Calculated properties

PET-OMat-S (machine-learned potential) predicts that ordered In0.5Ga0.5Sb0.25As0.75 in R3m, No. 160 (remark: without LO-TO splitting) has a highest zone-center phonon frequency of 240 cm⁻¹.

r2SCAN meta-GGA gives ordered SnS1.75Se0.25 in R3m, No. 160 (under 3 GPa) (remark: without LO-TO splitting) a highest zone-center phonon frequency of 331 cm⁻¹.

MACE-MPA-0 (machine-learned potential) predicts that Rb2KTlCl4 in P2/m (remark: without LO-TO splitting) has a highest zone-center phonon frequency of 145 cm⁻¹.

DFT (PBEsol) predicts that AgCl3Na2 in Immm, No. 71 ((001) biaxial strain, ε = -2%) (remark: without LO-TO splitting) has a highest zone-center phonon frequency of 225 cm⁻¹.

PET-OMAD-S (machine-learned potential) gives AlAs2In2Sb in Cm, No. 8 (remark: without LO-TO splitting) a highest zone-center phonon frequency of 333 cm⁻¹.

DFT (PBEsol) gives CsF6HfTl in P312, No. 149 (remark: without LO-TO splitting) a highest zone-center phonon frequency of 565 cm⁻¹.

HISS predicts that half-Heusler CuMgSb (at the lattice parameters of MgRhSb) (remark: without LO-TO splitting) has a highest zone-center phonon frequency of 212 cm⁻¹.

r²SCAN+D3(BJ)-ATM predicts that In3AlP3As in Amm2 (-2.4% biaxial strain in the (010) plane) (remark: without LO-TO splitting) has a highest zone-center phonon frequency of 414 cm⁻¹.